Simulation summary

- PdGeS2Se (C2/m): MN12-SX theoretical smallest direct gap 1.966 eV